## WCr₂BiO₈ (Cmmm), neutral vacancy on the oxygen sublattice (next to 2 Cr), 24-atom supercell
DFT (PBEsol) results
maximum change in position of a host atom: 0.865 Å